First-principles data

NaSrRhH6 [F-43m] was studied in DFT-r2SCAN, where its electron density of states mass equals 1.1 m_e, its effective density of conduction states at 300 K equals 3e+19 per cm³, its distance to the next conduction band equals 2.90 eV, its hole mass equals 43 m_e and its distance to the next valence band equals 0.00 eV. Within DFT-r2SCAN, Fr$_2$GeB$_4$O$_9$ [C2] is found to have an electron density of states mass of 0.48 m_e, an effective density of conduction states at 300 K of 8.3e+18 per cm³, a distance to the next conduction band of 1.81 eV, a hole mass of 15 m_e, a hole density of states mass of 22 m_e and an effective density of valence states at 300 K of 2.6e+21 per cm³. half-Heusler GaPtTa was studied in DFT-r2SCAN, where its electron density of states mass equals 0.64 m_e, its effective density of conduction states at 300 K equals 1.3e+19 per cm³, its distance to the next conduction band equals 0.19 eV, its hole mass equals 0.44 m_e, its hole density of states mass equals 5.2 m_e and its effective density of valence states at 300 K equals 3e+20 per cm³. Within r2SCAN+rVV10, C$_9$H$_6$N$_2$O$_3$ [P2$_1$/c] is found to have an electron density of states mass of 11 m_e, an effective density of conduction states at 300 K of 9e+20 per cm³, a distance to the next conduction band of 0.00 eV, a hole mass of 9.3 m_e, a hole density of states mass of 9.5 m_e and an effective density of valence states at 300 K of 7.3e+20 per cm³. Ce$_2$PH$_2$I [P-3m1] was studied in DFT-r2SCAN, where its electron density of states mass equals 1.7 m_e, its effective density of conduction states at 300 K equals 5.8e+19 per cm³, its distance to the next conduction band of its spin equals 0.18 eV, its hole density of states mass equals 36 m_e, its effective density of valence states at 300 K equals 5.3e+21 per cm³ and its distance to the next valence band of its spin equals 0.00 eV. Within r2SCAN+U, Mg30CoFeO32 [P4/mmm] is found to have an electron density of states mass of 12 m_e, an effective density of conduction states at 300 K of 1e+21 per cm³, a distance to the next conduction band of its spin of 1.05 eV, a distance to the conduction bottom of the other spin of 0.80 eV, a hole density of states mass of 11 m_e and an effective density of valence states at 300 K of 8.9e+20 per cm³. CuBr (copper monobromide) [Fm-3m] was studied in DFT-r2SCAN, where its electron density of states mass equals 0.72 m_e, its effective density of conduction states at 300 K equals 1.5e+19 per cm³, its hole mass equals 0.85 m_e, its hole density of states mass equals 6.8 m_e, its effective density of valence states at 300 K equals 4.5e+20 per cm³ and its distance to the next valence band equals 0.00 eV. Measurements on CuBr (F-43m) find a hole mass of 1.4 m_e (from emission band temperature shift, exciton-electron collision emission). BiRb$_3$Cl$_6$ [P2$_1$/c] was studied in r2SCAN+rVV10, where its electron density of states mass equals 2.4 m_e, its effective density of conduction states at 300 K equals 9.5e+19 per cm³, its distance to the next conduction band equals 0.00 eV, its hole mass equals 5.8 m_e, its hole density of states mass equals 6.4 m_e and its effective density of valence states at 300 K equals 4e+20 per cm³. C$_{15}$H$_{11}$ClO$_4$ [P2$_1$] was studied in r2SCAN+rVV10, where its electron density of states mass equals 7.4 m_e, its effective density of conduction states at 300 K equals 5e+20 per cm³, its distance to the next conduction band equals 0.00 eV, its hole mass equals 7.5 m_e, its hole density of states mass equals 9.6 m_e and its effective density of valence states at 300 K equals 7.5e+20 per cm³. Within DFT-r2SCAN, NbLi$_2$F$_6$ [P-31m] is found to have an electron density of states mass of 16 m_e, an effective density of conduction states at 300 K of 1.6e+21 per cm³, a distance to the next conduction band of its spin of 0.00 eV, a hole density of states mass of 20 m_e, an effective density of valence states at 300 K of 2.3e+21 per cm³ and a distance to the next valence band of its spin of 0.00 eV. Within DFT-r2SCAN, PaSc$_2$IO$_8$ [Cmmm] is found to have an electron density of states mass of 1.2 m_e, an effective density of conduction states at 300 K of 3.3e+19 per cm³, a distance to the next conduction band of 0.24 eV, a hole mass of 0.97 m_e, a hole density of states mass of 4.7 m_e and an effective density of valence states at 300 K of 2.6e+20 per cm³. Within r2SCAN+rVV10, YPb$_2$TlCl$_8$ [P2/m] is found to have an electron density of states mass of 1.3 m_e, an effective density of conduction states at 300 K of 3.6e+19 per cm³, a distance to the next conduction band of 0.39 eV, a hole mass of 1.4 m_e, a hole density of states mass of 2.7 m_e and an effective density of valence states at 300 K of 1.1e+20 per cm³. C$_{13}$H$_{12}$N$_4$O$_2$ [P2$_1$/m] was studied in r2SCAN+rVV10, where its electron density of states mass equals 1.8 m_e, its effective density of conduction states at 300 K equals 6.2e+19 per cm³, its distance to the next conduction band equals 0.58 eV, its hole mass equals 4.4 m_e, its hole density of states mass equals 3.8 m_e and its effective density of valence states at 300 K equals 1.9e+20 per cm³. AmNi$_4$O$_8$ [C2/m] was studied in r2SCAN+U, where its electron density of states mass equals 2.3 m_e, its effective density of conduction states at 300 K equals 9e+19 per cm³, its distance to the next conduction band of its spin equals 0.18 eV, its distance to the conduction bottom of the other spin equals 0.50 eV, its hole mass equals 2.5 m_e and its hole density of states mass equals 1.6 m_e. C8H8INO4S [P-1] was studied in r2SCAN+rVV10, where its electron density of states mass equals 8.9 m_e, its effective density of conduction states at 300 K equals 6.6e+20 per cm³, its distance to the next conduction band equals 0.07 eV, its hole density of states mass equals 18 m_e, its effective density of valence states at 300 K equals 1.8e+21 per cm³ and its distance to the next valence band equals 0.09 eV. MnNa$_3$Cl$_6$ [P2$_1$/c] was studied in r2SCAN+U, where its electron density of states mass equals 9.4 m_e, its effective density of conduction states at 300 K equals 7.2e+20 per cm³, its distance to the next conduction band of its spin equals 0.00 eV, its distance to the conduction bottom of the other spin equals 2.61 eV, its hole mass equals 9.6 m_e and its hole density of states mass equals 7.7 m_e. Within DFT-r2SCAN, Sr3CrN3 [Cmcm] is found to have an electron density of states mass of 1.3 m_e, an effective density of conduction states at 300 K of 3.8e+19 per cm³, a distance to the next conduction band of its spin of 0.32 eV, a hole mass of 3.8 m_e, a hole density of states mass of 3.6 m_e and an effective density of valence states at 300 K of 1.7e+20 per cm³. Within DFT-r2SCAN, PrNaP$_2$S$_6$ [P2$_1$/c] is found to have an electron density of states mass of 4.2 m_e, an effective density of conduction states at 300 K of 2.1e+20 per cm³, a distance to the next conduction band of 0.00 eV, a hole mass of 2.5 m_e, a hole density of states mass of 5.1 m_e and an effective density of valence states at 300 K of 2.9e+20 per cm³. InSr$_3$P$_3$ [Pnma] was studied in r2SCAN+rVV10, where its electron density of states mass equals 0.61 m_e, its effective density of conduction states at 300 K equals 1.2e+19 per cm³, its distance to the next conduction band equals 0.00 eV, its hole mass equals 0.63 m_e, its hole density of states mass equals 0.83 m_e and its effective density of valence states at 300 K equals 1.9e+19 per cm³. Within r2SCAN+rVV10, MoNa$_2$S$_4$ [P2$_1$/m] is found to have an electron density of states mass of 1.0 m_e, an effective density of conduction states at 300 K of 2.5e+19 per cm³, a distance to the next conduction band of 0.46 eV, a hole mass of 1.5 m_e, a hole density of states mass of 2.5 m_e and an effective density of valence states at 300 K of 9.6e+19 per cm³. C$_{12}$H$_{11}$CuIN$_3$S$_2$ [P-1] was studied in r2SCAN+rVV10, where its electron density of states mass equals 7.6 m_e, its effective density of conduction states at 300 K equals 5.2e+20 per cm³, its distance to the next conduction band equals 0.10 eV, its hole density of states mass equals 18 m_e, its effective density of valence states at 300 K equals 1.9e+21 per cm³ and its distance to the next valence band equals 0.11 eV. Bi$_2$S$_6$O$_{21}$ [P-1] was studied in DFT-r2SCAN, where its electron density of states mass equals 4.2 m_e, its effective density of conduction states at 300 K equals 2.2e+20 per cm³, its distance to the next conduction band equals 0.01 eV, its hole density of states mass equals 14 m_e, its effective density of valence states at 300 K equals 1.4e+21 per cm³ and its distance to the next valence band equals 0.03 eV. Within DFT-r2SCAN, KMgN$_2$H$_3$ [Pnma] is found to have an electron density of states mass of 0.43 m_e, an effective density of conduction states at 300 K of 7e+18 per cm³, a distance to the next conduction band of 1.18 eV, a hole mass of 1.9 m_e, a hole density of states mass of 5.8 m_e and an effective density of valence states at 300 K of 3.5e+20 per cm³. Ti$_2$CuO$_5$ [C2/c] was studied in DFT-r2SCAN, where its electron density of states mass equals 11 m_e, its effective density of conduction states at 300 K equals 9.3e+20 per cm³, its distance to the next conduction band of its spin equals 0.89 eV, its hole mass equals 3.6 m_e, its hole density of states mass equals 3.4 m_e and its effective density of valence states at 300 K equals 1.6e+20 per cm³.